Relaxed structures from a DFT study of Cd on B's site beside a vacancy of N in free-standing monolayer h-BN

They can include metastable forms and reference structures, such as a clean host or a free molecule. Learned potentials proposed many of the starting structures, and made any amorphous part.

A slab (B80CdN80, charge -1, net moment 1 μB), relaxed in r2SCAN+rVV10:
161
Lattice="22.4948 0 0 -11.2474 19.4811 0 0 0 16" pbc="T T F"
N 1.252 16.598 7.045
B 0 17.319 7.05
B 9.992 -0.001 7.073
B 12.503 -0.001 7.073
N 7.474 1.442 7.113
N 9.991 1.442 7.098
N 12.505 1.443 7.103
N 15.021 1.442 7.125
B 8.73 2.158 7.118
B 11.248 2.159 7.116
B 13.766 2.159 7.131
N 8.737 3.603 7.145
N 11.248 3.603 7.149
N 2.501 10.108 7.137
N 4.999 10.101 7.149
B -1.25 10.83 7.149
B 1.251 10.83 7.128
B 3.752 10.827 7.128
N -1.25 12.272 7.115
N 1.251 12.272 7.095
N 3.751 12.268 7.105
B -2.502 12.992 7.12
B 0.001 12.993 7.09
B 2.503 12.992 7.085
B 5.004 12.99 7.128
N -2.501 14.433 7.093
N 0.001 14.435 7.065
N 2.502 14.433 7.063
N 5.002 14.429 7.114
B -3.755 15.154 7.11
B -1.252 15.156 7.068
B 1.253 15.156 7.055
B 3.757 15.155 7.076
N -3.754 16.595 7.085
N -1.251 16.598 7.054
N 3.755 16.596 7.062
B -5.014 17.315 7.12
B -2.507 17.318 7.065
B 2.508 17.318 7.052
B 5.015 17.316 7.102
N -5.01 18.759 7.101
N -2.506 18.761 7.067
N 0 18.762 7.059
N 2.507 18.762 7.062
N 5.011 18.76 7.094
B -3.766 19.478 7.09
B 3.767 19.479 7.089
N 4.949 1.441 7.192
N 17.546 1.442 7.205
B 6.206 2.154 7.157
B 16.289 2.155 7.176
N 6.227 3.601 7.173
N 13.758 3.603 7.167
N 16.268 3.602 7.206
B 4.972 4.316 7.207
B 7.481 4.319 7.163
B 9.992 4.321 7.159
B 12.503 4.321 7.173
B 15.014 4.32 7.197
B 17.523 4.316 7.246
N 4.986 5.765 7.197
N 7.49 5.765 7.176
N 9.995 5.766 7.185
N 12.5 5.766 7.202
N 15.005 5.765 7.22
N 17.509 5.766 7.248
B 3.74 6.492 7.21
B 6.238 6.486 7.182
B 8.742 6.487 7.188
B 11.248 6.487 7.207
B 13.753 6.487 7.222
B 16.257 6.486 7.235
N -3.746 7.939 7.233
N 3.746 7.938 7.178
N 6.245 7.932 7.177
N 8.746 7.931 7.205
N 11.248 7.93 7.236
N 13.749 7.931 7.244
N 16.251 7.932 7.236
N -1.25 7.951 7.231
N 1.251 7.951 7.209
B -4.996 8.658 7.226
B -2.499 8.666 7.215
B 0 8.669 7.199
B 2.5 8.666 7.174
B 4.997 8.657 7.167
B 7.496 8.655 7.194
B 9.997 8.655 7.237
B 14.999 8.655 7.245
N -4.998 10.101 7.21
N -2.5 10.108 7.179
N 0.001 10.111 7.155
N 7.499 10.098 7.205
B -6.249 10.823 7.231
B -3.751 10.827 7.181
B 6.25 10.823 7.174
N -6.249 12.263 7.225
N -3.75 12.268 7.155
N 6.251 12.264 7.171
B -5.003 12.989 7.178
B 7.502 12.99 7.241
N -5.001 14.429 7.157
B -6.256 15.152 7.215
B 6.258 15.152 7.18
N -6.253 16.589 7.195
N 6.255 16.59 7.171
B -6.275 19.472 7.169
B 6.276 19.473 7.169
B 3.667 2.145 7.277
B 18.828 2.146 7.294
N 3.718 3.599 7.258
N 18.777 3.6 7.289
B -2.478 4.328 7.338
B 2.478 4.327 7.31
N -2.49 5.778 7.296
N 0.001 5.802 7.313
N 2.491 5.778 7.26
B -3.74 6.493 7.259
B -1.249 6.509 7.283
B 1.25 6.509 7.263
B 12.498 8.655 7.257
N 9.998 10.097 7.273
N 12.497 10.097 7.293
N 14.997 10.098 7.256
B 8.75 10.825 7.256
B 11.248 10.825 7.316
B 13.746 10.825 7.292
N 8.751 12.265 7.294
N 13.745 12.264 7.328
B -7.501 12.989 7.283
N -7.499 14.424 7.294
N 7.5 14.425 7.259
B -7.513 17.311 7.321
B 7.513 17.312 7.306
N -7.498 18.752 7.268
N 7.499 18.753 7.263
N 2.398 1.434 7.409
N 20.097 1.434 7.417
N -1.225 3.625 7.417
N 1.226 3.625 7.404
B 0 4.366 7.383
N 11.247 12.263 7.384
B 10.001 12.998 7.39
B 12.494 12.997 7.406
B -8.75 15.155 7.428
B 8.75 15.156 7.407
B -1.119 2.183 7.497
B 1.12 2.183 7.49
N 9.999 14.43 7.49
N 12.495 14.43 7.503
N -8.742 16.58 7.49
N 8.742 16.58 7.477
B 11.247 15.18 7.617
B -8.756 19.437 7.587
B 8.756 19.437 7.589
N 11.247 16.598 7.843
B -9.967 17.335 7.836
B 9.965 17.335 7.832
N -9.828 18.709 8.081
N 9.827 18.708 8.082
Cd 0 0.58 8.955

A slab (B80CdN80, charge -2), relaxed in r2SCAN+rVV10:
161
Lattice="22.4948 0 0 -11.2474 19.4811 0 0 0 16" pbc="T T F"
B 0 12.997 6.95
N -2.504 14.437 6.929
N 0 14.439 6.9
N 2.504 14.437 6.93
B -1.254 15.159 6.896
B 1.255 15.159 6.896
N -3.761 16.597 6.927
N -1.254 16.601 6.872
N 1.254 16.601 6.872
N 3.762 16.597 6.928
B -2.514 17.319 6.895
B 0 17.32 6.871
B 2.514 17.319 6.895
N -2.514 18.762 6.902
N 0 18.763 6.884
N 2.514 18.762 6.902
B -3.781 19.477 6.947
B -1.26 19.479 6.91
B 1.261 19.479 6.91
B 3.782 19.477 6.946
N 7.459 1.44 6.987
N 9.986 1.441 6.952
N 12.509 1.441 6.952
N 15.036 1.44 6.986
B 16.318 2.147 7.05
B 8.717 2.153 6.995
B 11.248 2.155 6.979
B 13.778 2.153 6.994
N 8.73 3.597 7.049
N 11.248 3.598 7.037
N 13.765 3.597 7.048
B -1.251 10.835 7.041
B 1.251 10.835 7.041
N -3.752 12.271 7.028
N -1.251 12.277 6.978
N 1.251 12.277 6.979
N 3.752 12.271 7.029
B -2.504 12.996 6.976
B 2.505 12.996 6.977
N -5.005 14.43 7.028
N 5.006 14.43 7.03
B -3.762 15.157 6.958
B 3.762 15.157 6.959
B -5.026 17.318 6.985
B 5.027 17.318 6.985
N -5.025 18.759 6.966
N 5.025 18.759 6.966
N 4.92 1.438 7.078
N 17.575 1.438 7.077
B 6.177 2.147 7.051
N 6.213 3.596 7.091
N 16.282 3.596 7.09
B 4.949 4.305 7.146
B 7.467 4.311 7.091
B 9.987 4.314 7.07
B 12.508 4.314 7.07
B 15.028 4.311 7.09
B 17.546 4.305 7.145
N 7.483 5.759 7.131
N 9.993 5.758 7.125
N 12.503 5.758 7.124
N 15.012 5.759 7.131
B 8.736 6.478 7.149
B 13.759 6.478 7.148
B -4.992 8.655 7.145
B -2.498 8.671 7.134
B 0 8.677 7.138
B 2.499 8.671 7.135
B 4.993 8.655 7.146
N -4.998 10.101 7.119
N -2.5 10.115 7.078
N 0 10.12 7.068
N 2.501 10.115 7.078
N 4.998 10.101 7.121
B -3.752 10.83 7.074
B 3.752 10.83 7.075
N -6.25 12.262 7.136
N 6.25 12.262 7.137
B -5.006 12.992 7.063
B 5.006 12.992 7.064
B -6.263 15.155 7.108
B 6.264 15.155 7.109
N -6.262 16.59 7.081
N 6.263 16.59 7.082
B -6.302 19.472 7.053
B 6.302 19.472 7.052
B 3.608 2.133 7.166
B 18.887 2.133 7.165
N 3.699 3.594 7.18
N 18.796 3.594 7.179
N -2.484 5.782 7.226
N 2.484 5.782 7.227
N 4.978 5.761 7.162
N 17.517 5.761 7.161
B -3.73 6.489 7.182
B -1.247 6.517 7.229
B 1.248 6.517 7.229
B 3.73 6.489 7.183
B 6.228 6.478 7.153
B 11.248 6.478 7.151
B 16.268 6.478 7.152
N -3.743 7.941 7.153
N 3.743 7.941 7.154
N 6.241 7.928 7.162
N 8.743 7.924 7.188
N 11.248 7.922 7.203
N 13.752 7.924 7.187
N 16.254 7.928 7.161
N -1.25 7.964 7.168
N 1.25 7.964 7.169
B 7.492 8.649 7.183
B 9.995 8.648 7.221
B 12.5 8.648 7.221
B 15.003 8.649 7.182
N 7.497 10.093 7.197
N 14.998 10.093 7.196
B -6.249 10.822 7.151
B 6.249 10.822 7.152
B 7.503 12.989 7.215
B 14.992 12.989 7.214
N -7.501 14.422 7.217
N 7.501 14.422 7.217
B -7.528 17.317 7.223
B 7.529 17.317 7.222
N -7.521 18.753 7.163
N 7.521 18.753 7.162
N 2.34 1.43 7.26
N 20.155 1.43 7.258
N -1.209 3.633 7.325
N 1.21 3.633 7.326
B -2.453 4.319 7.252
B 2.454 4.319 7.253
B 0 4.38 7.313
N 0 5.823 7.27
N 9.997 10.089 7.269
N 12.498 10.089 7.268
B 8.748 10.82 7.252
B 11.248 10.819 7.306
B 13.747 10.82 7.251
N 8.749 12.259 7.287
N 13.746 12.259 7.286
B -0.992 2.165 7.354
B 0.992 2.165 7.355
N 11.248 12.255 7.376
B 10 12.995 7.381
B 12.495 12.995 7.38
B -8.753 15.158 7.367
B 8.754 15.158 7.367
N -8.747 16.578 7.413
N 8.748 16.578 7.412
N 9.999 14.423 7.469
N 12.497 14.423 7.469
B -8.804 19.446 7.471
B 8.804 19.447 7.468
B 11.248 15.18 7.587
N 11.248 16.59 7.794
B -9.975 17.35 7.767
B 9.975 17.351 7.765
N -9.862 18.72 7.986
N 9.864 18.72 7.983
Cd 0 0.601 9.129

A slab (B80CdN80, charge -2, net moment 2 μB), relaxed in r2SCAN+rVV10:
161
Lattice="22.4948 0 0 -11.2474 19.4811 0 0 0 16" pbc="T T F"
B 9.992 0.001 7.034
B 12.504 0 7.035
N 0 14.436 7.035
B -1.252 15.157 7.029
B 1.253 15.157 7.032
N -1.252 16.6 7.01
N 1.253 16.6 7.013
B -2.508 17.319 7.025
B 0 17.32 7.009
B 2.509 17.319 7.029
N -2.508 18.763 7.03
N 0 18.763 7.017
N 2.508 18.763 7.032
B 7.48 -0.001 7.065
B 15.015 -0.001 7.068
N 7.473 1.443 7.097
N 9.99 1.444 7.064
N 12.505 1.444 7.064
N 15.023 1.443 7.097
B 8.729 2.16 7.098
B 11.248 2.161 7.082
B 13.766 2.16 7.097
N 8.737 3.604 7.137
N 11.248 3.604 7.122
N 13.759 3.604 7.134
B 9.992 4.323 7.148
B 12.504 4.322 7.146
B -1.25 10.831 7.134
B 1.251 10.832 7.136
N -3.751 12.27 7.125
N -1.25 12.273 7.09
N 1.251 12.273 7.093
N 3.751 12.27 7.132
B -2.502 12.993 7.087
B 0 12.994 7.07
B 2.503 12.993 7.092
N -5.002 14.431 7.132
N -2.502 14.435 7.054
N 2.503 14.435 7.059
N 5.003 14.431 7.14
B -3.757 15.156 7.076
B 3.757 15.155 7.082
N -3.756 16.597 7.051
N 3.757 16.597 7.057
B -5.015 17.317 7.1
B 5.016 17.317 7.107
N -5.012 18.761 7.084
N 5.013 18.761 7.089
N 4.948 1.443 7.198
N 17.548 1.442 7.198
B 6.205 2.156 7.158
B 16.291 2.156 7.157
N 6.226 3.602 7.186
N 16.27 3.602 7.182
B 4.972 4.317 7.234
B 7.481 4.321 7.173
B 15.015 4.32 7.169
B 17.524 4.317 7.229
N 4.987 5.767 7.235
N 7.49 5.766 7.2
N 9.995 5.766 7.187
N 12.501 5.766 7.185
N 15.006 5.766 7.194
N 17.509 5.766 7.229
B -3.74 6.494 7.245
B 6.238 6.487 7.219
B 8.742 6.488 7.208
B 11.248 6.488 7.206
B 13.753 6.487 7.204
B 16.257 6.487 7.212
N -3.746 7.94 7.216
N 3.747 7.94 7.222
N 6.245 7.933 7.223
N 8.746 7.932 7.239
N 11.248 7.931 7.248
N 13.75 7.931 7.234
N 16.251 7.933 7.216
N -1.25 7.953 7.232
N 1.251 7.953 7.234
B -4.996 8.659 7.206
B -2.5 8.667 7.202
B 0 8.671 7.208
B 2.501 8.668 7.207
B 4.997 8.659 7.213
B 7.496 8.656 7.238
B 14.999 8.656 7.232
N -4.998 10.102 7.188
N -2.5 10.11 7.159
N 0 10.112 7.155
N 2.501 10.11 7.164
N 4.999 10.102 7.196
N 14.997 10.099 7.247
B -6.25 10.824 7.215
B -3.751 10.828 7.156
B 3.752 10.828 7.163
B 6.25 10.824 7.223
N -6.25 12.265 7.211
N 6.25 12.265 7.219
B -5.003 12.991 7.154
B 5.004 12.991 7.163
B -6.257 15.153 7.204
B 6.258 15.153 7.213
N -6.255 16.591 7.186
N 6.256 16.591 7.195
B -6.277 19.474 7.169
B 6.277 19.474 7.174
B 3.666 2.148 7.295
B 18.83 2.147 7.294
N 3.717 3.601 7.285
N 18.779 3.6 7.282
B -2.478 4.329 7.339
B 2.478 4.329 7.342
N -2.49 5.779 7.292
N 0 5.803 7.333
N 2.491 5.779 7.297
B -1.249 6.511 7.289
B 1.25 6.511 7.292
B 3.741 6.494 7.251
B 9.997 8.656 7.265
B 12.498 8.656 7.263
N 7.499 10.099 7.254
N 9.998 10.097 7.311
N 12.497 10.097 7.308
B 8.75 10.826 7.304
B 11.248 10.825 7.347
B 13.746 10.826 7.299
N 8.75 12.266 7.346
N 13.745 12.266 7.34
B -7.502 12.99 7.283
B 7.502 12.99 7.29
N -7.5 14.426 7.296
N 7.5 14.426 7.305
B -7.513 17.313 7.325
B 7.514 17.313 7.335
N -7.5 18.754 7.276
N 7.5 18.754 7.285
N 2.397 1.436 7.427
N 20.099 1.435 7.429
N -1.225 3.626 7.429
N 1.225 3.626 7.43
B 0 4.368 7.404
N 11.248 12.263 7.421
B 10.001 12.998 7.436
B 12.495 12.998 7.432
B -8.75 15.156 7.443
B -1.117 2.184 7.512
B 1.119 2.184 7.51
N 10 14.432 7.534
N 12.496 14.432 7.531
B 8.75 15.156 7.451
N -8.742 16.582 7.505
N 8.742 16.581 7.514
B -8.756 19.439 7.604
B 8.757 19.439 7.61
B 11.248 15.181 7.652
N 11.248 16.6 7.874
B -9.965 17.337 7.86
B 9.966 17.337 7.865
N -9.826 18.712 8.105
N 9.828 18.712 8.109
Cd 0.001 0.579 8.991

A slab (B80CdN80), relaxed in HSE06:
161
Lattice="22.4557 0 0 -11.2278 19.4472 0 0 0 16" pbc="T T F"
N 0 18.72 7.331
B -1.241 19.445 7.349
B 1.242 19.445 7.346
N 9.986 1.442 7.355
N 12.47 1.442 7.352
B 8.745 2.165 7.414
B 11.228 2.166 7.361
B 13.712 2.165 7.408
N 8.74 3.608 7.443
N 11.228 3.608 7.395
N 13.716 3.608 7.438
B 9.984 4.331 7.435
B 12.472 4.331 7.433
N 0 14.39 7.441
B -1.245 15.113 7.428
B 1.246 15.113 7.425
N -1.244 16.554 7.38
N 1.244 16.554 7.377
B -2.488 17.277 7.406
B 0 17.277 7.356
B 2.489 17.277 7.4
N -2.482 18.72 7.384
N 2.483 18.72 7.377
B 3.721 19.444 7.449
N 7.505 1.441 7.465
N 14.952 1.441 7.456
B 7.498 4.33 7.521
B 14.959 4.33 7.516
N 7.493 5.77 7.547
N 9.983 5.772 7.483
N 12.473 5.772 7.482
N 14.964 5.77 7.544
B 8.739 6.494 7.531
B 11.228 6.496 7.506
B 13.718 6.494 7.53
N -1.246 12.228 7.538
N 1.246 12.228 7.536
B -2.492 12.952 7.527
B 0 12.95 7.503
B 2.493 12.952 7.522
N -2.49 14.392 7.476
N 2.491 14.391 7.47
B -3.736 15.114 7.506
B 3.737 15.114 7.499
N -3.731 16.555 7.475
N 3.732 16.555 7.466
N 4.956 18.72 7.541
B -3.72 19.444 7.459
B 6.269 2.164 7.584
B 16.188 2.164 7.574
N 6.255 3.607 7.59
N 16.202 3.607 7.583
B 6.248 6.489 7.609
B 16.209 6.489 7.607
N 6.243 7.927 7.617
N 8.737 7.933 7.576
N 11.228 7.935 7.565
N 13.72 7.933 7.577
N 16.213 7.928 7.617
B 4.994 8.643 7.641
B 17.462 8.643 7.643
B 7.49 8.653 7.608
B 9.983 8.658 7.598
B 12.474 8.658 7.599
B 14.966 8.653 7.61
N -4.99 10.08 7.628
N -2.493 10.069 7.632
N 0 10.065 7.638
N 2.494 10.069 7.63
N 4.991 10.08 7.624
N 7.489 10.092 7.638
N 14.968 10.092 7.641
B -6.238 10.806 7.636
B -3.741 10.795 7.61
B -1.246 10.79 7.603
B 1.247 10.79 7.602
B 3.742 10.795 7.607
B 6.239 10.806 7.632
N -6.235 12.244 7.643
N -3.739 12.233 7.572
N 3.74 12.233 7.567
N 6.236 12.244 7.638
B -4.986 12.958 7.596
B 4.987 12.958 7.59
N -4.981 14.396 7.579
N 4.982 14.396 7.571
B -4.973 17.276 7.565
B 4.974 17.276 7.554
N -4.955 18.72 7.553
N 5.038 1.441 7.721
N 17.419 1.441 7.708
B 5.014 4.328 7.696
B 17.443 4.328 7.689
N 5.001 5.765 7.674
N 17.455 5.765 7.671
B 3.753 6.48 7.73
B 18.703 6.48 7.728
N -3.745 7.917 7.686
N -1.247 7.903 7.749
N 1.248 7.903 7.748
N 3.746 7.917 7.685
B -2.495 8.631 7.69
B 0 8.628 7.715
B 2.496 8.631 7.689
N 9.983 10.097 7.661
N 12.474 10.097 7.662
B 8.736 10.819 7.676
B 11.228 10.824 7.701
B 13.72 10.819 7.679
N 8.735 12.258 7.733
N 13.721 12.258 7.737
B -7.483 12.97 7.708
B 7.484 12.97 7.703
N -7.476 14.405 7.748
N 7.477 14.405 7.741
B -6.227 15.118 7.668
B 6.228 15.118 7.66
N -6.213 16.555 7.683
N 6.214 16.555 7.672
B -6.183 19.44 7.715
B 6.184 19.44 7.702
N 3.772 3.606 7.84
N 18.685 3.606 7.832
N -2.505 5.755 7.831
N 2.505 5.755 7.833
B -1.251 6.467 7.837
B 1.252 6.467 7.838
N 11.228 12.262 7.785
B 9.983 12.989 7.813
B 12.474 12.989 7.815
B 3.816 2.166 7.897
B 18.641 2.166 7.887
B 2.527 4.324 7.927
B 19.929 4.324 7.922
N 0 5.734 7.917
N 9.981 14.427 7.921
N 12.476 14.427 7.924
B -8.72 15.132 7.889
B 8.721 15.132 7.883
B -7.451 17.272 7.865
B 7.452 17.272 7.855
N -7.397 18.714 7.896
N 7.398 18.714 7.884
B 11.228 15.169 8.028
N -8.7 16.56 7.999
N 8.7 16.56 7.993
N 19.858 1.442 8.145
N -1.274 3.593 8.105
N 1.274 3.593 8.108
B 0 4.303 8.059
N 2.599 1.442 8.155
N 11.228 16.603 8.233
B -8.609 19.402 8.21
B 8.609 19.402 8.201
B 1.407 2.195 8.27
B 21.05 2.195 8.264
B -9.931 17.303 8.275
B 9.931 17.303 8.271
N -9.765 18.686 8.528
N 9.764 18.686 8.522
Cd 0 0.622 8.669

A slab (B80CdN80, charge -1, net moment 1 μB), relaxed in HSE06:
161
Lattice="22.4557 0 0 -11.2278 19.4472 0 0 0 16" pbc="T T F"
B 7.464 -0.001 7.025
B 9.973 0 7.005
B 12.483 0 7.006
B 14.993 -0.001 7.029
N 9.972 1.441 7.034
N 12.485 1.441 7.035
B 0.001 12.973 7.045
N -2.498 14.411 7.025
N 0.001 14.413 7.01
N 2.499 14.411 7.029
B -3.751 15.13 7.04
B -1.25 15.132 7.003
B 1.251 15.132 7.005
B 3.752 15.13 7.046
N -3.751 16.569 7.014
N -1.25 16.572 6.984
N 1.251 16.572 6.986
N 3.752 16.569 7.019
B -2.505 17.29 6.994
B 0.001 17.291 6.983
B 2.506 17.29 6.997
N -5.007 18.729 7.037
N -2.505 18.731 6.997
N 0.001 18.731 6.99
N 2.506 18.731 7
N 5.008 18.729 7.042
N 4.929 1.44 7.141
N 7.456 1.441 7.057
N 15.001 1.441 7.06
N 17.527 1.44 7.145
B 6.187 2.151 7.11
B 8.711 2.155 7.063
B 11.228 2.156 7.053
B 13.746 2.155 7.064
B 16.27 2.151 7.112
N 6.212 3.595 7.139
N 8.72 3.596 7.102
N 11.228 3.597 7.092
N 13.737 3.596 7.102
N 16.245 3.595 7.139
B 7.465 4.311 7.133
B 9.974 4.313 7.115
B 12.483 4.313 7.115
B 14.992 4.311 7.132
N -2.495 10.093 7.128
N 0.001 10.097 7.124
N 2.496 10.093 7.131
B -3.745 10.81 7.123
B -1.248 10.814 7.105
B 1.249 10.814 7.107
B 3.746 10.81 7.129
N -3.744 12.249 7.093
N 3.745 12.249 7.098
N -1.248 12.253 7.064
N 1.249 12.253 7.066
B -4.995 12.969 7.116
B -2.498 12.972 7.059
B 2.499 12.972 7.063
B 4.996 12.969 7.123
N -4.994 14.406 7.092
N 4.995 14.406 7.098
N -6.246 16.563 7.133
N 6.247 16.563 7.14
B -5.009 17.288 7.054
B 5.01 17.288 7.06
B -6.272 19.441 7.111
B 6.273 19.441 7.116
B 3.645 2.142 7.229
B 18.812 2.142 7.232
N 3.706 3.592 7.221
N 18.751 3.592 7.222
B 4.959 4.308 7.181
B 17.498 4.308 7.18
N -2.484 5.77 7.237
N 2.485 5.77 7.238
N 4.976 5.755 7.186
N 7.475 5.754 7.16
N 9.977 5.755 7.153
N 12.48 5.755 7.152
N 14.981 5.755 7.158
N 17.481 5.755 7.184
B -3.732 6.482 7.199
B -1.247 6.501 7.235
B 1.248 6.501 7.236
B 3.733 6.482 7.202
B 6.226 6.474 7.176
B 8.726 6.474 7.17
B 11.228 6.475 7.171
B 13.731 6.474 7.168
B 16.231 6.474 7.173
N -3.738 7.926 7.176
N -1.248 7.941 7.19
N 1.249 7.941 7.191
N 3.739 7.926 7.18
N 6.233 7.918 7.182
N 8.73 7.916 7.199
N 11.228 7.915 7.21
N 13.726 7.916 7.196
N 16.223 7.918 7.178
B -4.987 8.643 7.168
B 4.988 8.643 7.173
B 7.483 8.64 7.198
B 9.98 8.639 7.225
B 12.477 8.639 7.223
B 14.974 8.64 7.193
B -2.495 8.654 7.165
B 0 8.657 7.17
B 2.496 8.654 7.168
N -4.989 10.085 7.152
N 4.99 10.085 7.158
N 7.485 10.08 7.212
N 14.971 10.08 7.206
B -6.239 10.805 7.176
B 6.24 10.805 7.182
N -6.239 12.243 7.169
N 6.24 12.243 7.175
B -7.489 12.967 7.233
B 7.49 12.967 7.239
N -7.487 14.4 7.242
N 7.488 14.4 7.248
B -6.248 15.128 7.154
B 6.249 15.128 7.161
N -7.494 18.723 7.209
N 7.495 18.723 7.215
N -1.219 3.62 7.345
N 1.22 3.62 7.344
B -2.47 4.321 7.272
B 2.471 4.321 7.271
B 0 4.364 7.323
N 0 5.796 7.268
N 9.981 10.078 7.266
N 12.476 10.078 7.264
B 8.735 10.805 7.257
B 11.228 10.805 7.3
B 13.722 10.805 7.254
N 8.735 12.243 7.294
N 13.721 12.243 7.289
B -7.504 17.284 7.264
B 7.505 17.284 7.27
N 2.37 1.435 7.352
N 20.086 1.435 7.355
B -1.086 2.18 7.416
B 1.087 2.18 7.415
N 11.228 12.24 7.368
B 9.984 12.974 7.38
B 12.473 12.974 7.378
B -8.735 15.129 7.384
B 8.737 15.129 7.388
N -8.728 16.552 7.441
N 8.73 16.551 7.446
N 9.983 14.405 7.473
N 12.474 14.405 7.471
B -8.752 19.406 7.534
B 8.753 19.407 7.538
B 11.229 15.152 7.591
N 11.229 16.568 7.812
B -9.948 17.305 7.795
B 9.95 17.305 7.798
N -9.812 18.677 8.043
N 9.814 18.677 8.046
Cd 0.002 0.524 9.017

A slab (B80CdN80, charge -1, net moment 1 μB), relaxed in HSE06:
161
Lattice="22.4557 0 0 -11.2278 19.4472 0 0 0 16" pbc="T T F"
B 9.974 0.001 7.049
B 12.483 0.001 7.039
N 2.496 10.093 7.049
B 1.249 10.814 7.033
B 3.745 10.81 7.031
N 3.745 12.249 6.994
N -1.248 12.253 7.012
N 1.249 12.253 6.984
B -2.499 12.972 7.02
B 0 12.974 6.981
B 2.499 12.972 6.974
B 4.996 12.97 7.021
N -2.498 14.412 6.994
N 0 14.413 6.957
N 2.499 14.412 6.955
N 4.995 14.408 7.012
B -3.751 15.131 7.025
B -1.251 15.133 6.972
B 1.251 15.133 6.953
B 3.752 15.132 6.978
N -3.751 16.571 7.02
N -1.25 16.573 6.977
N 1.251 16.573 6.96
N 3.751 16.571 6.979
B -2.505 17.291 7.007
B 0 17.292 6.982
B 2.505 17.292 6.979
B 5.009 17.29 7.031
N -2.505 18.732 7.037
N 0 18.732 7.018
N 2.505 18.733 7.013
N 5.008 18.732 7.045
B 7.464 0 7.075
B 14.992 0.001 7.052
N 7.456 1.441 7.118
N 9.972 1.441 7.095
N 12.485 1.442 7.09
N 15 1.442 7.111
B 8.711 2.155 7.124
B 11.228 2.156 7.114
B 13.745 2.155 7.123
N 3.739 7.926 7.132
N 6.233 7.918 7.132
B 4.987 8.644 7.106
B 7.482 8.64 7.139
B 0 8.658 7.141
B 2.496 8.654 7.113
N -4.989 10.085 7.145
N -2.496 10.094 7.107
N 0 10.097 7.073
N 4.99 10.084 7.062
N 7.485 10.081 7.126
B -3.745 10.811 7.104
B -1.249 10.814 7.062
B 6.24 10.805 7.083
N -6.239 12.244 7.138
N -3.744 12.25 7.062
N 6.24 12.244 7.069
B -4.995 12.969 7.088
B 7.49 12.968 7.144
N -4.994 14.407 7.069
B -6.248 15.128 7.138
B 6.249 15.129 7.088
N -6.246 16.564 7.137
N 6.247 16.565 7.094
B -5.008 17.289 7.072
N -5.007 18.73 7.078
B 6.272 19.443 7.133
N 4.93 1.441 7.197
N 17.526 1.442 7.191
B 6.187 2.151 7.166
B 16.268 2.152 7.17
N 6.212 3.595 7.186
N 8.72 3.597 7.157
N 11.228 3.597 7.154
N 13.736 3.597 7.168
N 16.244 3.596 7.209
B 4.959 4.308 7.212
B 7.465 4.312 7.172
B 9.973 4.313 7.165
B 12.482 4.313 7.174
B 14.991 4.312 7.199
B 17.497 4.309 7.246
N 2.485 5.77 7.244
N 4.975 5.756 7.19
N 7.475 5.755 7.171
N 9.977 5.755 7.179
N 12.479 5.755 7.196
N 14.981 5.755 7.215
N 17.48 5.756 7.242
B -3.732 6.483 7.241
B 1.248 6.502 7.234
B 3.732 6.483 7.188
B 6.225 6.475 7.164
B 8.726 6.475 7.171
B 11.228 6.475 7.192
B 13.73 6.475 7.208
B 16.23 6.475 7.222
N -3.739 7.927 7.198
N -1.248 7.942 7.187
N 1.248 7.941 7.161
N 8.73 7.917 7.164
N 11.228 7.916 7.199
N 13.726 7.917 7.21
N 16.223 7.919 7.206
B -4.987 8.644 7.183
B 9.979 8.64 7.188
B 12.477 8.639 7.212
B 14.974 8.64 7.202
B -2.495 8.654 7.164
N 9.98 10.079 7.205
N 12.475 10.079 7.228
N 14.971 10.081 7.191
B -6.239 10.806 7.158
B 8.734 10.806 7.176
B 11.227 10.806 7.244
B 13.722 10.806 7.22
N 8.735 12.244 7.204
N 13.721 12.243 7.245
B 14.966 12.967 7.197
N -7.488 14.401 7.211
N 7.488 14.401 7.165
B 7.504 17.285 7.241
N -7.493 18.723 7.244
N 7.494 18.724 7.215
B -6.271 19.442 7.157
B 3.645 2.142 7.28
B 18.811 2.143 7.285
N 3.705 3.593 7.262
N 18.75 3.594 7.286
B -2.47 4.322 7.326
B 2.47 4.322 7.302
N -2.485 5.771 7.279
N 0 5.798 7.288
B -1.247 6.503 7.255
N 11.227 12.241 7.302
B 9.983 12.974 7.304
B 12.472 12.974 7.323
B 8.736 15.129 7.324
B -7.504 17.284 7.274
N 2.37 1.434 7.402
N 20.085 1.435 7.398
N -1.219 3.621 7.397
N 1.219 3.621 7.386
B 0 4.365 7.362
N 9.982 14.404 7.406
N 12.472 14.404 7.422
B -8.737 15.128 7.353
N -8.73 16.55 7.432
N 8.729 16.55 7.406
B -1.086 2.18 7.465
B 1.086 2.18 7.462
B 11.226 15.15 7.543
B -8.753 19.403 7.57
B 8.751 19.403 7.556
N 11.226 16.563 7.784
B -9.951 17.299 7.79
B 9.946 17.298 7.779
N -9.816 18.667 8.061
N 9.81 18.665 8.054
Cd -0.005 0.5 9.047
